Calculated properties

(100)-oriented Ti₅N₂ surface (C2/c)
functional: DFT-r2SCAN
specific surface energy: 2.35 J/m²